First-principles data

1. MgHgZn4Te6 in P3m1: LDA+SOC (remark: doubtful: the gap is so narrow that the bands may be crossed or inverted) computed band gap 0.09 eV
2. trigonal GaBN2 in P3m1, +1% biaxial strain parallel to (0001): DSH computed band gap 5.25 eV
3. orthorhombic Mg4Pd3Cu in Pmmm: HSE12s computed band gap 0.00 eV
4. trigonal Cs2LiRhF6 in P-3m1, +2% axial strain in the [11-20] direction: EV93 computed band gap 2.50 eV
5. rhombohedral MgCdHg2Se4 in R3m, R3m atomic arrangement with 40% mixed pairs: DFT-PBEsol computed band gap 0.00 eV
6. trigonal Sn4S3SeTe4 in P3m1: rev-vdW-DF2 computed band gap 0.00 eV
7. orthorhombic InAlPAs in Pmn21, using the InGaPAs cell parameters: SCAN computed band gap 1.69 eV
8. rhombohedral BaSrLa2CoTe2O12 in R3: DFT-HSE06 computed band gap 4.06 eV
9. tetragonal TaMnGa in I4mm: AM05+SOC computed band gap 0.00 eV
10. orthorhombic CaPb2Te3 in Immm: DD-RSH-CAM computed band gap 1.51 eV
11. Lu2NiIrAl4 in Amm2, +3% biaxial strain in the (010) plane: DFT-PBEsol computed band gap 0.00 eV
12. monoclinic AlAu3O6 in C2/m, -1% axial strain in the [010] direction: DD-r2SCANH computed band gap 2.39 eV